{"formula": "rhombohedral Al4NP3(11-20) slab", "sg": "R3m", "case": "7.4 Å slab", "xc": "HSE06", "theoretical band gap [eV]": 2.31}